Computed values

Q: What does PBE+D3 give for the (001) surface of Li2AgSn2 (I41/amd) (9.9 Å film)?
A: The specific surface energy is 1.20 J/m².

Q: What does MACE-MPA-0+D3(BJ) (machine-learned potential) give for the (010) surface of M'-YTaO4 (P2/c) (16.3 Å film)?
A: The specific surface energy is 0.93 J/m².

Q: What does GGA-PBEsol give for Sn$_2$Au(111) (Fm$\bar{3}$m) (thickness t = 15.4 Å)?
A: The specific surface energy is 0.50 J/m².

Q: What does SevenNet-l3i5 (machine-learned potential) give for Ga$_3$As$_2$Sb(010) (Imm2) (thickness t = 6.3 Å)?
A: The specific surface energy is 0.59 J/m².

Task: estimate the GGA-PBE result for Ni$_3$RuN(010) (C2/m) (thickness t = 11.8 Å).
Answer: specific surface energy 2.24 J/m²

Task: estimate the PET-OMAD-S (machine-learned potential) result for AlCuTi$_2$(110) (Pmmm) (thickness t = 7.0 Å).
Answer: specific surface energy 1.79 J/m²

Task: estimate the GGA-PBEsol result for δ′-dititanium nitride(110) (thickness t = 5.8 Å).
Answer: specific surface energy 3.00 J/m²

Q: What does SevenNet-l3i5 (machine-learned potential) give for Sn$_2$CGe(11$\bar{2}$0) (P3m1) (thickness t = 7.9 Å)?
A: The specific surface energy is 0.44 J/m².